DFT results

Ti2Mo3Ni [P3m1], at 5 GPa by GGA-PBEsol => ΔV/V0 -2.389 %
trigonal GaAl2Sb3 [P3m1], at 1 GPa by GGA-PBEsol => ΔV/V0 -1.779 %
tetragonal Ca2SbTaO6 [I4/m], at 6 GPa by GGA-PBE => ΔV/V0 -4.209 %
rhombohedral Pd3Cu3Sn2 [R-3m], at 4 GPa by r²SCAN => ΔV/V0 -2.508 %
tetragonal Y2Ti2O5S2 [I4/mmm], at 12 GPa by GGA-PBEsol => ΔV/V0 -6.700 %
hexagonal MgZn2O3 [P6_3mc], at 12 GPa by r²SCAN => ΔV/V0 -6.975 %
Ru, at 4 GPa by GGA-PBEsol => ΔV/V0 -1.109 %
hexagonal Cu2PI [P-6m2], at 6 GPa by PBE+D3(BJ) => ΔV/V0 -9.822 %
HfMoS5 [I4mm], at 3 GPa by GGA-PBE => ΔV/V0 -6.108 %
rhombohedral AgPd3Zn4 [R-3m], at 4 GPa by GGA-PBEsol => ΔV/V0 -2.521 %
orthorhombic LuCrO3 [Pnma], at 3 GPa by GGA-PBEsol (remark: not the ground state) => ΔV/V0 -1.366 %
TaNBr [P3m1], at 3 GPa by PBE+D3(BJ) => ΔV/V0 -4.571 %
hexagonal IrPd3 [P-6m2], at 4 GPa by LDA => ΔV/V0 -1.442 %
tetragonal HfRuMoN3 [I4mm], at 8 GPa by GGA-PBEsol => ΔV/V0 -3.201 %
trigonal HfW2N3 [P-3m1], at 8 GPa by GGA-PBE => ΔV/V0 -2.358 %
Nb2C [P-3m1], at 6 GPa by GGA-PBE => ΔV/V0 -2.541 %